crystal, symmetry, system, functional, remark, result
NbMo3N4, P2/m, -, WC, -, cell volume per atom 10.1 Å3/atom
ZrPtS₂Se₂, -, "free-standing 2D crystal, uniaxial strain ε_xx = +1.5%, x ∥ shortest lattice vector", WC, -, hole conductivity effective mass (directional harmonic mean) 0.688 m₀
Cs₄BiNbCl₁₂, R3̄m, -, DFT (PBE), -, crystal density 3.115 g/cm^3; average nearest-neighbor distance 2.772 angstrom; length of lattice vector a 7.766 angstrom; lattice parameter c 38.55 angstrom; mean distance between the Cl site and its first-shell neighbors 2.558 angstrom
GaAl₂AsSb₂, P3m1, (0001) plane strained biaxially by -2.25%, DFT (r2SCAN), -, "elastic strain energy 12.71 meV per atom; average in-plane normal stress (+ tensile, − compressive) -3.348 GPa"
Zr₂GeSiO₈, I4̄, -, DFT (PBE), -, calculated minimum direct band gap 4.056 eV
NbCu, P6₃/mmc, -, DFT (PBEsol), -, cell volume per atom 15.9 Å3/atom
Ta3Nb3As2P4, Cm, -2% biaxial strain in the (001) plane, DFT (PBE), -, length of lattice vector a 11.78 angstrom; unit-cell edge length b 3.296 angstrom; lattice parameter c 10.38 angstrom; crystal density 9.398 g/cm^3; average nearest-neighbor distance 2.530 angstrom; d_min(P–first shell) 2.499 angstrom
Ti2CS2, I4/mmm, on the lattice of Hf2CS2, PBE+D3(BJ), -, average nearest-neighbor distance 2.347 angstrom; average Ti-site bond length (2 nearest neighbors) 2.165 angstrom
SnPtS₄, P3m1, "+1.6% equibiaxial strain in (0001), other strain components zero", WC, doubtful, hole conductivity effective mass (directional harmonic mean) 1.148 m₀
GeSi2O6, C222, "+2% uniaxial strain along [001], other dimensions held", DFT (LDA), -, elastic strain energy 2.516 meV per atom; stress along the uniaxial loading direction (positive for tension) 3.416 GPa
Mg₂SO, P4/mmm, -, vdW-DF-C09, -, formation enthalpy -1.98 eV atom⁻¹
InGa₅P₅As, P3m1, "ε_[0001] = +2%, uniaxial", DFT (PBE), -, elastic strain energy 3.744 meV per atom; stress along the uniaxial loading direction (positive for tension) 2.685 GPa
diarsenic trisulfide (As₂S₃), -, "free-standing 2D crystal, uniaxial strain ε_yy = +1%, y in-plane and ⊥ shortest lattice vector", HSE06@PBE, -, calculated minimum direct band gap 3.231 eV
Zn₂SeTe, P3m1, -, DFT (PBEsol), -, θ_D from elastic constants 241.2 K
HfZr₂VO₈, I4̄2m, -, DFT (PBEsol), -, largest on-site spin moment 0.916 Bohr magnetons
HfZrB₂, Pmc2₁, -, PET-MAD-S 1.6 (machine-learned potential), -, bulk modulus 156 GPa